Simulation summary

Compound & Space group & Functional & Result \\
\hline
Sr2PdAu3 & Pmm2, #25 & r2SCAN & Fermi-level density of states g(E_F) in the presence of SOC 0.36 per eV per atom \\
PrNiSb2 & P4/nmm, #129 & r2SCAN & distance between the nearest nickel and antimony atoms 2.53 Å; smallest antimony–antimony separation d_min 3.11 Å; distance between the nearest praseodymium and nickel atoms 3.26 Å \\